crystal	symmetry	system	functional	remark	result	expt.
trigonal Ag3PO4 (silver phosphate)	P-3m1	+0.5% uniaxial strain along [11-20]	GGA-PBEsol	-	lowest optical phonon at the zone centre (negative if imaginary) 35.86 cm⁻¹	-
trigonal Cu3Hg2Ti	P-3m1	-	mTASK	-	density of states within about 0.2 eV of the Fermi level 0.504 states/eV per atom	-
La2BiO2	I4/mmm	-0.8% biaxial strain in the (001) plane	r²SCAN	-	strain normal to the (001) plane 0.619 %	-
orthorhombic CuPt5	Cmmm	-	SCAN+rVV10	doubtful: it includes the strain energy of another functional's geometry	formation energy -0.12 eV/atom	-
rhombohedral Mo2V3	R-3m	-2.25% uniaxial strain along [0001]	LDA	-	volume 13.4 Å³/atom	-
SnPbGe3Si3	Pm	+2% biaxial strain in the (001) plane, other dimensions held	HSE	-	density of states within about 0.2 eV of the Fermi level 0.023 states/eV per atom; energy relative to the unstrained cell 9.870 meV/atom; mean in-plane stress, positive in tension 3.027 GPa	-
monoclinic Sc3Rb3TeSe5	Cm	-	vdW-DF3-opt1	doubtful: it includes the strain energy of another functional's geometry	energy of mixing from RbScTe2 and RbScSe2 in the R-3m structure 10.30 meV/atom	-
orthorhombic PbHf3O8	Immm	-	r²SCAN	-	mean distance from Hf to its 6 nearest neighbours 2.093 Å	-
triclinic GaAg2BSSe3	P1	+1% biaxial strain in the (001) plane	PBEsol+D3(BJ)	-	energy relative to the unstrained cell 0.783 meV/atom; mean in-plane stress, positive in tension 0.652 GPa	-
hexagonal Al3CuAuNiZr3	P-6	-	sX-LDA	-	density of states within about 0.2 eV of the Fermi level 0.457 states/eV per atom	-
Cs3KAu2AsP	Pm	-1% biaxial strain in the (001) plane	GGA-PBEsol	doubtful	static dielectric constant 13.9	-
monoclinic PbMnSr2Te4	P2/m	on the lattice of Sr2CaPbTe4	GGA-PBEsol	-	lowest optical phonon at the zone centre (negative if imaginary) 19.22 cm⁻¹	-
tetragonal Au2TaMg	P4/mmm	-	mBEEF	-	volume 16.8 Å³/atom	-
wurtzite-derived Mg2SbN3	-	-0.8% uniaxial strain along [001]	r²SCAN	-	computed band gap 1.96 eV	-
V2Ru3Cu	P4/mmm	-	HSE	without LO-TO splitting	highest zone-center phonon frequency 365 cm-1	-
Li2Al2S3Se	C2	-	rVV10	-	mean electron effective mass 0.42 m_e	-
Na2AsPS4	P1	-1% uniaxial strain along [001]	GGA-PBEsol	-	lowest optical phonon at the zone centre (negative if imaginary) 57.54 cm⁻¹; mean electronic relative permittivity 5.779; long-wavelength refractive index (mean over directions) 2.404	-
Zr2PdBi3	P-4m2	on the lattice of Zr2PdSb3	r2SCAN+SOC	-	density of states within about 0.2 eV of the Fermi level 0.511 states/eV per atom	-
tetragonal CaC2 (calcium carbide)	P4_2/mnm	-	HSE	-	computed band gap 3.10 eV	-
tetragonal Cu2WTi5	I4/mmm	-	GGA-PBEsol	-	phonon-limited resistivity at 300 K 63.5 μΩ cm	-
FeB-type TiSi	Pnma	+1% biaxial strain in the (001) plane	SevenNet-l3i5 (machine-learned potential)	without LO-TO splitting	highest zone-center phonon frequency 426 cm-1	-
monoclinic PtTe5	P2/m	-	GGA-PBEsol	without LO-TO splitting	highest zone-center phonon frequency 165 cm-1	-
hexagonal NiCN2 (nickel carbodiimide)	P-6m2	-	PET-OMat-S (machine-learned potential)	-	formation energy 0.18 eV/atom	-
tetragonal BeK2O2	I4/mmm	-	GGA-PBEsol	-	mean electron effective mass 0.49 m_e	-
Ag3In2GaTe6	C2	-	PBE0	-	computed band gap 1.21 eV	-
trigonal Mg2SrP2	P-3m1	-	r²SCAN	-	volume 23.2 Å³/atom	-
cubic rhenium trioxide	Pm-3m	-	HSE	-	computed band gap 0.00 eV	band gap 0 eV (metallic, no gap)
tetragonal ScCaBa2Sb2	P-4m2	-	HSE	-	volume 35.2 Å³/atom	-
orthorhombic SnCdPAs	I2_12_12_1	-	LDA	-	computed band gap 0.00 eV	-
cubic MnCo	Pm-3m	-	HSE	-	net magnetic moment 2.86 μB/atom	-
tetragonal CoLaSi	P4/nmm	-	rev-vdW-DF2	-	net magnetic moment 0.12 μB/atom	-
zinc-blende magnesium selenide	F-43m	+2.4% biaxial strain in the (111) plane, other dimensions held	r2SCAN+D3(BJ)	-	computed band gap 3.10 eV	unstrained MgSe (zinc blende, F-43m): band gap 4.05 eV (300 K)